DFT results

clean ($\bar{1}$11) face of HfO$_{2}$ in the monoclinic phase, F atom (bonded to 2 Hf of the surface; F-surface Hf 2.11 to 2.14 Å) of the adsorbed product of the step WF5* → WF4* + F* (earlier: WF6 dissociates at its bond to F), coverage 0.76 × 10¹⁴ cm⁻²
functional: r2SCAN ΔSCF on r2SCAN+rVV10 geometries
remark: not checked against measurements; the product may have lower forms
F 1s core-level shift (CLS) from the line of F bound to W in gas-phase WF$_{6}$: -2.95 eV
initial-state component of the F 1s binding energy shift with respect to F bound to W in gaseous WF$_{6}$: -1.77 eV
final-state contribution to the F 1s core-level shift relative to F bonded to W in gas-phase WF$_{6}$: -1.18 eV